Simulation summary

At the VASP (PBEsol, Makov-Payne) level, four-coordinate vacancy with Nb and Y neighbors in HfO2 (Δμ(O) = −4 eV) shows an energy depth of the first captured electron of 1.98 eV, a defect relaxation energy for the first captured electron of 0.987 eV and a U value of the defect of 0.410 eV.